TiN(100) (clean surface), reaction SiMe(NMe2)3 → C7H20N3Si* + H* (by C-H scission, with the H going to the surface's N; SiMe(NMe2)3 = tris(dimethylamino)(methyl)silane), 1.16 nm² cell / r2SCAN+rVV10 (remark: this method missed its lab check on barriers) / ΔE‡ (from the adsorbed state) 1.09 eV / transition-state level, with the zero of energy at the separated reactants -0.22 eV
InGaZnO4 (amorphous), Ga atom (neighbours O at 1.89, 1.93, 1.99, 2.03, 2.05 and 2.11 Å; nearest metal Ga at 2.86 Å; 4.51 Å from the defect) at an O vacancy (charge +1; the missing O was bonded to 2 Ga and 1 Zn; nearest metals Ga at 1.7 Å, Ga at 1.8 Å, Zn at 2.0 Å, In at 3.7 Å and Zn at 3.8 Å) / HSE06 on r2SCAN geometries (remark: not checked against measurements; a learned potential made the glass; this method's Ga and In couplings were 30 to 70% too small in two measured radicals; the isotropic part lacks core polarization; this form is never the stable one in HSE06) / Ga-69 isotropic HFCC 38.0 MHz / principal value of A(⁶⁹Ga) with the smallest magnitude 36.6 MHz / ⁶⁹Ga hyperfine coupling A_yy (intermediate-magnitude principal value) 36.7 MHz / largest-magnitude principal component of the gallium-69 hyperfine interaction 40.7 MHz
an isolated pair of neutral He and Ta atoms, lowest electronic state found, classical scattering by the repulsive part of the potential, by centre-of-mass energy / scalar-relativistic MP2 (remark: not checked against measurements) / momentum-transfer cross section at 100 eV 1.71 Å² / momentum-transfer cross section at 300 eV 0.891 Å² / momentum-transfer cross section at 1000 eV 0.384 Å² / momentum-transfer cross section at 3000 eV 0.155 Å²
In2O3 (amorphous), O atom (bonded to 3 In; 2.04 Å from the defect) at interstitial H (charge +1; as a hydroxyl; nearest metals In at 2.6 Å, In at 2.6 Å, In at 2.6 Å, In at 3.1 Å and In at 3.5 Å) / r2SCAN (remark: not checked against measurements; a learned potential made the glass; without the cell's charged background, about 0.2 eV higher per unit of positive charge; with the core hole its sign may differ) / initial-state oxygen 1s core-electron binding energy minus its mean value in the film without defects -0.03 eV / O 1s BE shift (initial state only, same atom, defective minus pristine) 0.26 eV
columbium (Nb) [Im-3m], freestanding 0.94-nm-thick (110)-oriented thin film, 4 atomic layers, 300 K, current along [1-1-1] / PBEsol on rescaled r2SCAN geometries (remark: not checked against measurements) / ballistic conductance per unit width 16.3 G₀/nm / ballistic conductance per unit area 1.36 ×10¹⁵ S/m² / ballistic conductance per unit area relative to bulk 0.711 / fraction of bulk conductivity at the same constant scattering time 0.599
an extra K atom in amorphous WO3, charge +1, mean over cells' lowest sites / r2SCAN (remark: a learned potential made the glass) / Bader charge of K 0.94 e / M_tot 0 Bohr magnetons
a 2-atom Rh cluster on a free monolayer of MoS2, with one top S in 16 missing, unreacted with the surface / PBEsol (remark: the same calculation in r2SCAN+rVV10 missed its lab check; only one of the forms has an atom in the vacancy) / energy of the heaped or upright form less the flat-lying form 3.65 eV
amorphous InGaO_x (In/Ga = 3/1), In atom (bonded to 6 O; 3.95 Å from the defect) at an O vacancy (charge +2; the missing O was bonded to 2 In and 1 Ga; nearest metals In at 2.1 Å, Ga at 2.4 Å, In at 2.8 Å, In at 3.1 Å and In at 3.5 Å) / LAK on r2SCAN geometries (remark: such values missed their lab check, which had only other elements; a learned potential made the glass; includes a lasting rearrangement of the glass; the sign means little, as η is near 1) / C_Q (e²qQ/h) of ¹¹⁵In -155 MHz
OH-terminated α-quartz SiO2(0001) with 9.7 geminal OH groups per nm², ordered monolayer of the aminosilane C14H16F17NSi (O-H* + R-SiMe2(NMe2) → O-SiMe2R* + HNMe2, R = 1H,1H,2H,2H-perfluorodecyl), 1.95 molecules per nm², 2 per cell / rev-vdW-DF2 (remark: not checked against measurements) / reaction energy per molecule relative to the uncoated surface and gas-phase molecules (negative = favorable) -1.11 eV / areal reaction energy ΔE/A (uncoated surface and gas as reference, ΔE < 0 favorable) -2.2 eV/nm²
w-AlN:Sc with Sc at 4.17% of cation sites, stress-free, one quasi-random Al46Sc2N48 cell, uniform polarization reversal through the layered hexagonal structure / PBEsol (remark: the same calculation in r2SCAN+rVV10 missed its lab check; real films switch at far lower fields) / forward intrinsic coercive field (maximum-slope estimate from the switching path) 25.0 MV/cm / intrinsic coercive field for backward switching, from the steepest slope of the energy path 25.1 MV/cm
α-aluminium oxide [R-3c], Li interstitial, charge +1 / r2SCAN / on-site force constant of Li along the softest direction 5.9 eV/Å² / on-site force constant of Li along the intermediate principal axis 5.9 eV/Å² / on-site force constant of Li along the stiffest direction 17.6 eV/Å²
dissociative ionization of gaseous SnH3(SiH3) by electron impact to give SnH3 + SiH3⁺ + 2 e⁻ / ωB97M-V//ωB97X-D3(BJ) (remark: not checked against measurements) / thermochemical threshold at 0 K 10.82 eV